r²SCAN+rVV10 predicts that Hg2PoTe (Pbam) has a density of 8.88 g/cm³, an energy above competing phases of 18 meV/atom and a cohesive energy of 1.69 eV/atom.